Calculated properties

When O 1s core electrons in boron trioxide-I is calculated with hybrid DFT (HSE06), the binding energy from the valence band top is 527.81 eV.